When the monoclinic WP2 (1 0 0) surface (3.7 Å film) is calculated with rev-vdW-DF2, the electron work function is 4.91 eV. When the C54 TiSi2 (0 1 0) surface (8.2 Å film) is calculated with DFT (LDA), the electron work function is 4.56 eV. When TiSi2 (Fddd) is measured, the work function is 3.95 eV. When a 2D slab of NbS2 (P-3m1) (3 layers) is calculated with PBE+D2, the electron work function is 5.40 eV. We ran DFT (PBE) on the (11-20) surface of NiAg (P-6m2) (5.5 Å film) and found that its electron work function is 4.30 eV. When a 2D slab of PbSnO2 (P4mm) (5 layers) is calculated with rev-vdW-DF2 (remark: doubtful), the electron work function is 5.47 eV. We ran DFT (PBEsol) on a film, in (110) orientation, of AuCu (about 10 Å thick, with Ni for the outermost Au) and found that its electron work function is 4.82 eV. When a film, in (100) orientation, of BaSi (about 8 Å thick, with Ca for the outermost Ba) is calculated with DFT (PBE), the electron work function is 3.52 eV. When the WC-type NbN (11-20) surface (13.3 Å film) is calculated with DFT (r2SCAN), the electron work function is 4.13 eV. In the lab, NbN (phase not stated) shows a work function of 3.92 eV. When a film, in (10-11) orientation, of Mg (about 11 Å thick, with Li for the outermost Mg) is calculated with PBE+D3(BJ), the electron work function is 3.54 eV. When a film, in (0001) orientation, of HfSn2 (about 13 Å thick, with Si for the outermost Sn) is calculated with DFT (PBE), the electron work function is 3.77 eV. When the In3Sn (0 1 0) surface (Cm) (8.3 Å film) is calculated with DFT (PBE), the electron work function is 4.07 eV. When a 2D slab of WSSe (R3m) (5 layers) is calculated with PBE+D3(BJ) (remark: doubtful), the electron work function is 5.57 eV.